ordered Ga0.5Al0.5P (P-4m2, tetragonal), -2.4% biaxial strain in the (100) plane
functional: DFT (PBEsol)
hole mass (harmonic mean over directions): 0.282 m_e
energy relative to the unstrained cell: 13.58 meV/atom
mean in-plane stress, positive in tension: -4.444 GPa

ordered SnS0.125Se0.625Te0.25 (Pm, monoclinic)
functional: rev-vdW-DF2
hole mass (harmonic mean over directions): 0.272 m_e

ordered MoS0.5Se1.5 (P3m1, trigonal)
functional: rSCAN
hole mass (harmonic mean over directions): 0.887 m_e

ilmenite-type manganese(II) titanate, +2% uniaxial strain along [0001]
functional: PBE+U
remark: doubtful
hole mass (harmonic mean over directions): 2.542 m_e

LaCuSTe (P21/c, monoclinic), +1.5% biaxial strain in the (010) plane
functional: PBE+D3
hole mass (harmonic mean over directions): 0.420 m_e
energy relative to the unstrained cell: 3.729 meV/atom
mean in-plane stress, positive in tension: 1.663 GPa

ordered Sn0.5Ge0.5O2 (Pmn21, orthorhombic), -1% biaxial strain in the (010) plane
functional: DFT (PBE)
hole mass (harmonic mean over directions): 1.876 m_e
energy relative to the unstrained cell: 1.900 meV/atom
mean in-plane stress, positive in tension: -2.626 GPa

RbCaInP2 (P-4m2, tetragonal)
functional: DFT (PBE)
remark: doubtful
hole mass (harmonic mean over directions): 4.041 m_e

Hf2ZrTiO8 (Pmm2)
functional: optB88-vdW
remark: doubtful: the differences between the cells may be largely numerical noise or rounding
hole mass (harmonic mean over directions): 1.202 m_e

PbFCl-type SrFBr, +5.4% shear strain between [001] and [110]
functional: DFT (PBEsol)
hole mass (harmonic mean over directions): 1.221 m_e
energy relative to the unstrained cell: 5.476 meV/atom
shear stress: 1.534 GPa

Zr3Si3N8 (R-3m)
functional: BLYP
hole mass (harmonic mean over directions): 0.661 m_e

In3GaO6 (R3), -2.4% biaxial strain in the (0001) plane, other dimensions held
functional: SCAN
remark: doubtful
hole mass (harmonic mean over directions): 2.027 m_e

T-phase BFO, -0.8% biaxial strain in the (001) plane
functional: rev-vdW-DF2
remark: doubtful
hole mass (harmonic mean over directions): 1.692 m_e

dirubidium carbonate (P63/mcm, hexagonal)
functional: DFT (PBEsol)
hole mass (harmonic mean over directions): 2.684 m_e

magnesium ditantalate (P-421m, tetragonal)
functional: DFT (PBEsol)
hole mass (harmonic mean over directions): 2.165 m_e
energy relative to the P42/mnm order: 21.92 meV/atom

HfZr3S8 (P-4m2)
functional: DFT (PBE)
hole mass (harmonic mean over directions): 0.392 m_e

Mg2SiO4 (P-3m1), -1% uniaxial strain along [0001]
functional: PBE+D3(BJ)
hole mass (harmonic mean over directions): 3.284 m_e

scandium sesquiselenide (R-3m, rhombohedral)
functional: r²SCAN+rVV10
hole mass (harmonic mean over directions): 0.682 m_e

MgZn5O6 (R3, rhombohedral), +1% biaxial strain in the (0001) plane
functional: DFT (PBE)
hole mass (harmonic mean over directions): 0.571 m_e
energy relative to the unstrained cell: 1.469 meV/atom
mean in-plane stress, positive in tension: 2.023 GPa

lithium orthothiophosphate (I-42m, tetragonal), at 5 GPa
functional: r2SCAN meta-GGA
hole mass (harmonic mean over directions): 1.159 m_e

Sr2InTaO6 (P4/mmm, tetragonal)
functional: AM05
hole mass (harmonic mean over directions): 0.638 m_e

YLuSi2O7 (C2, monoclinic), +2% uniaxial strain along [001]
functional: LAK
hole mass (harmonic mean over directions): 2.916 m_e

silicon dioxide (P1, triclinic), -3.6% biaxial strain in the (001) plane
functional: DFT (PBE)
remark: doubtful
hole mass (harmonic mean over directions): 5.166 m_e

CuGa5S8 (P-42m, tetragonal)
functional: DFT-LDA
hole mass (harmonic mean over directions): 1.244 m_e

TiGeSi2O8 (P3m1, trigonal), at 10 GPa
functional: r2SCAN meta-GGA
hole mass (harmonic mean over directions): 1.798 m_e